Simulation summary

LuCr4Al8 (I4/mmm)
functional: r2SCAN
Lu 5d projected DOS at the Fermi level (states/eV per Lu atom): 0.44
Lu 4f projected DOS at the Fermi level (states/eV per Lu atom): 0.001
Cr 3d projected DOS at the Fermi level (states/eV per Cr atom): 0.44
Al 3p projected DOS at the Fermi level (states/eV per Al atom): 0.15

VCr₃Ir₄ (I4/mmm, tetragonal)
functional: r2SCAN
V 3d projected DOS at the Fermi level (states/eV per V atom): 0.94
Cr 3d projected DOS at the Fermi level (states/eV per Cr atom): 0.77
Ir 5d projected DOS at the Fermi level (states/eV per Ir atom): 0.51

BaSrMg₂ (P4/mmm, tetragonal)
functional: r2SCAN
Ba 5d projected DOS at the Fermi level (states/eV per Ba atom): 1.39
Sr 4d projected DOS at the Fermi level (states/eV per Sr atom): 0.92

SrIrPd₂Ga₄ (R-3m, rhombohedral)
functional: r2SCAN
Sr 4d projected DOS at the Fermi level (states/eV per Sr atom): 0.43
Ir 5d projected DOS at the Fermi level (states/eV per Ir atom): 0.67
Pd 4d projected DOS at the Fermi level (states/eV per Pd atom): 0.30
Ga 4s projected DOS at the Fermi level (states/eV per Ga atom): 0.079
Ga 4p projected DOS at the Fermi level (states/eV per Ga atom): 0.35

Co₃PdPt₁₂ (P4/mmm, tetragonal)
functional: r2SCAN
Co 3d projected DOS at the Fermi level (states/eV per Co atom): 0.54
Pd 4d projected DOS at the Fermi level (states/eV per Pd atom): 0.71
Pt 5d projected DOS at the Fermi level (states/eV per Pt atom): 0.86

BaRhAgSn2 (I-4m2)
functional: r2SCAN
Ba 5d projected DOS at the Fermi level (states/eV per Ba atom): 0.69
Rh 4d projected DOS at the Fermi level (states/eV per Rh atom): 1.10
Ag 4d projected DOS at the Fermi level (states/eV per Ag atom): 0.099
Sn 5s projected DOS at the Fermi level (states/eV per Sn atom): 0.064
Sn 5p projected DOS at the Fermi level (states/eV per Sn atom): 0.66

Ti₆GeSi₂ (P-62m, hexagonal)
functional: r2SCAN
Ti 3d projected DOS at the Fermi level (states/eV per Ti atom): 0.76
Ge 4s projected DOS at the Fermi level (states/eV per Ge atom): 0.012
Ge 4p projected DOS at the Fermi level (states/eV per Ge atom): 0.026
Si 3p projected DOS at the Fermi level (states/eV per Si atom): 0.098

Pd₄Zn₈In (Pmm2, orthorhombic)
functional: r2SCAN
Pd 4d projected DOS at the Fermi level (states/eV per Pd atom): 0.27
Zn 3d projected DOS at the Fermi level (states/eV per Zn atom): 0.006
In 5s projected DOS at the Fermi level (states/eV per In atom): 0.084
In 5p projected DOS at the Fermi level (states/eV per In atom): 0.35

Ca2Pd12P7 (P-3)
functional: r2SCAN
Ca 3d projected DOS at the Fermi level (states/eV per Ca atom): 0.35
Pd 4d projected DOS at the Fermi level (states/eV per Pd atom): 0.43
P 3p projected DOS at the Fermi level (states/eV per P atom): 0.60

Ta₂Mo₃ (R-3m, rhombohedral)
functional: r2SCAN
Ta 5d projected DOS at the Fermi level (states/eV per Ta atom): 0.35
Mo 4d projected DOS at the Fermi level (states/eV per Mo atom): 0.32

In₅Se (P4/mmm, tetragonal)
functional: r2SCAN
In 5s projected DOS at the Fermi level (states/eV per In atom): 0.096
In 5p projected DOS at the Fermi level (states/eV per In atom): 0.25
Se 4p projected DOS at the Fermi level (states/eV per Se atom): 0.16

HfAg₂ (I4/mmm, tetragonal)
functional: r2SCAN
Hf 5d projected DOS at the Fermi level (states/eV per Hf atom): 0.65
Ag 4d projected DOS at the Fermi level (states/eV per Ag atom): 0.036